{"formula": "trigonal Ge₃Se₂S", "sg": "P3m1", "xc": "r²SCAN+rVV10", "formation energy [eV/atom]": -0.19}